Calculated properties

SiH₃Cl* decomposition to SiH₂Cl* + H* over Ni/Si-terminated NiSi(111) with 2.6 atoms/nm² of predeposited silicon, 1.16 nm² surface supercell by r2SCAN+rVV10//rev-vdW-DF2 (remark: the same calculation in rev-vdW-DF2 missed its lab check on clean surfaces' barriers; the clean surface's value is doubtful; it binds differently on the clean surface) => transition-state energy relative to that on the clean surface, both referenced to the gas phase 0.18 eV
amorphous InGaZnO₄ generated with a cooling rate of 270 K/ps, Zn atom (bonded to 4 O; 4.00 Å from the defect) at an O vacancy holding one H (charge -1; as H on metal; the missing O was bonded to 1 In, 1 Ga and 2 Zn; nearest metals Ga at 1.9 Å, Zn at 2.4 Å, Zn at 2.5 Å, In at 2.9 Å and Ga at 3.4 Å) by LAK on r2SCAN geometries (remark: such values missed their lab check; a learned potential made the glass; it may ionize in a larger cell; metals trap two of the electrons, and in HSE06 such forms are almost never as stable as charge +1) => ⁶⁷Zn C_Q -27.8 MHz
decomposition of adsorbed CH₂CNC to adsorbed CH₂C and adsorbed CN on the Rh(111) surface by harmonic transition-state theory on rev-vdW-DF2 (remark: this method missed its lab check on barriers) => base-10 logarithm of the forward reaction rate constant in s⁻¹ at 200 °C 7.8, base-10 logarithm of the forward reaction rate constant in s⁻¹ at 300 °C 8.8, base-10 logarithm of the forward reaction rate constant in s⁻¹ at 400 °C 9.6, common logarithm of the rate constant of the back reaction in s⁻¹ per site, at 300 °C and unit coverages 3.9
amorphous In-Ga-Zn oxide (In:Ga:Zn = 3:1:2), In atom (with a share of the trapped electrons; neighbours O at 2.06, 2.15 and 2.16 Å; nearest metal In at 2.87 Å; 1.28 Å from the defect) at an O vacancy holding one H (charge -1; as H on metal; the missing O was bonded to 2 In and 2 Zn; nearest metals In at 1.3 Å, In at 1.7 Å, In at 2.8 Å, Zn at 3.8 Å and Ga at 3.8 Å) by HSE06 ΔSCF on r2SCAN geometries (remark: not checked against measurements; a learned potential made the glass; metals trap two of the electrons, and in HSE06 such forms are almost never as stable as charge +1; without the cell's charged background, about 0.2 eV higher per unit of positive charge) => ΔBE(In 3d) relative to the In mean in the defect-free film -0.53 eV